- FeTaTe3 (P21/m), spins ferromagnetic: HSE06+D3(BJ) computed band gap 0.00 eV
- C13H11Br2N2Sb (Cm, monoclinic), biaxially strained by +2% in the (001) plane: LAK computed band gap 2.27 eV